{"compound": "clean (110) surface of tungsten", "system": "surface W atom (bonded to 10 W, and to 2 Si of the adsorbate; 0.1 Å above the adsorbate-free surface's top heavy atom) beside intact adsorbed Si2H6, coverage 0.88 per nm²", "method": "r²SCAN ΔSCF on r²SCAN+rVV10 geometries", "remark": "its lab check passed, but had no case like this; partly dissociated, with a bond stretched by over 18%; at best metastable, as a reacted form is lower", "binding energy of the W 4f7/2 photoemission line (zero at the Fermi level, calibrated using one measured line) [eV]": 31.13, "binding energy offset of the tungsten 4f7/2 photoemission peak from the substrate's own peak [eV]": -0.26, "initial-state component of the W 4f7/2 binding energy shift with respect to the substrate line [eV]": -0.18, "final-state (screening) contribution to the W 4f7/2 binding energy shift from the substrate line [eV]": -0.08}